Simulation summary

Compound; Space group; Case; Theory; Average bond length from Ga to its 11 closest atoms [Å]; Average bond length from Sn to its 11 closest atoms [Å]
AlSnGaNi2; P2/m, monoclinic; 1 + 1 superlattice; r²SCAN; 2.724; 2.773